Crystal & Symmetry & Method & Result \\
\hline
ZnH$_{2}$P$_{2}$O$_{7}$ & C2/c & r²SCAN & modulus of the hydrogen nuclear quadrupole coupling e²Qq/h 0.168 MHz; highest nuclear quadrupole resonance frequency of hydrogen 0.132 MHz; phosphorus electric field gradient (V$_{zz}$) -5.29 ×10²¹ V/m²; (V$_{xx}$ − V$_{yy}$)/V$_{zz}$ at the P site 0.88 \\
TlAgCu$_{2}$F$_{8}$ & I422 & r2SCAN+U & modulus of the copper nuclear quadrupole coupling e²Qq/h 88.6 MHz; highest nuclear quadrupole resonance frequency of copper 44.3 MHz; fluorine electric field gradient (V$_{zz}$) 9.80 ×10²¹ V/m²; (V$_{xx}$ − V$_{yy}$)/V$_{zz}$ at the F site 0.71 \\
TiV$_{2}$B & Cmcm & r²SCAN & modulus of the vanadium nuclear quadrupole coupling e²Qq/h 2.58 MHz; highest nuclear quadrupole resonance frequency of vanadium 0.498 MHz; boron electric field gradient (V$_{zz}$) 0.29 ×10²¹ V/m²; (V$_{xx}$ − V$_{yy}$)/V$_{zz}$ at the B site 0.59; modulus of the boron nuclear quadrupole coupling e²Qq/h 0.289 MHz; highest nuclear quadrupole resonance frequency of boron 0.153 MHz \\
La$_{2}$Pd$_{9}$Al & Cmmm & r²SCAN & modulus of the aluminum nuclear quadrupole coupling e²Qq/h 11.5 MHz; highest nuclear quadrupole resonance frequency of aluminum 3.30 MHz \\
RbPdHBr$_{6}$ & P$\bar{1}$ & r2SCAN+rVV10 & modulus of the hydrogen nuclear quadrupole coupling e²Qq/h 0.032 MHz; highest nuclear quadrupole resonance frequency of hydrogen 0.026 MHz \\
LaCr$_{4}$N$_{4}$ & I4/m & r²SCAN & modulus of the chromium nuclear quadrupole coupling e²Qq/h 11.3 MHz; highest nuclear quadrupole resonance frequency of chromium 5.69 MHz; nitrogen electric field gradient (V$_{zz}$) -0.81 ×10²¹ V/m²; (V$_{xx}$ − V$_{yy}$)/V$_{zz}$ at the N site 0.58; modulus of the nitrogen nuclear quadrupole coupling e²Qq/h 0.403 MHz; highest nuclear quadrupole resonance frequency of nitrogen 0.360 MHz \\
PdCu$_{2}$Ag & Cmmm & r²SCAN & modulus of the copper nuclear quadrupole coupling e²Qq/h 8.22 MHz; highest nuclear quadrupole resonance frequency of copper 4.48 MHz; silver electric field gradient (V$_{zz}$) -3.53 ×10²¹ V/m²; (V$_{xx}$ − V$_{yy}$)/V$_{zz}$ at the Ag site 0.40 \\
Mg$_{6}$GaAl$_{2}$ & C2/c & r²SCAN & modulus of the aluminum nuclear quadrupole coupling e²Qq/h 2.89 MHz; highest nuclear quadrupole resonance frequency of aluminum 0.803 MHz \\
CuGa$_{2}$Se$_{4}$ & P$\bar{4}$2m & r²SCAN & modulus of the gallium nuclear quadrupole coupling e²Qq/h 3.09 MHz; highest nuclear quadrupole resonance frequency of gallium 1.56 MHz; selenium electric field gradient (V$_{zz}$) -12.9 ×10²¹ V/m²; (V$_{xx}$ − V$_{yy}$)/V$_{zz}$ at the Se site 0.81 \\
ordered Rb$_{0.5}$K$_{0.5}$ReO$_{4}$ & C2/m & r²SCAN & modulus of the potassium nuclear quadrupole coupling e²Qq/h 4.44 MHz; highest nuclear quadrupole resonance frequency of potassium 2.22 MHz; rhenium electric field gradient (V$_{zz}$) -5.60 ×10²¹ V/m²; (V$_{xx}$ − V$_{yy}$)/V$_{zz}$ at the Re site 0.27; modulus of the rhenium nuclear quadrupole coupling e²Qq/h 262 MHz; highest nuclear quadrupole resonance frequency of rhenium 77.6 MHz \\
Mn$_{2}$ZnC & P6$_{3}$/mmc & r²SCAN & modulus of the zinc nuclear quadrupole coupling e²Qq/h 20.0 MHz; highest nuclear quadrupole resonance frequency of zinc 6.01 MHz; carbon electric field gradient (V$_{zz}$) 0.42 ×10²¹ V/m²; (V$_{xx}$ − V$_{yy}$)/V$_{zz}$ at the C site 0.00 \\
Sr2NiPd3Ga4 & P-4m2 & r²SCAN & modulus of the nickel nuclear quadrupole coupling e²Qq/h 4.27 MHz; highest nuclear quadrupole resonance frequency of nickel 2.14 MHz \\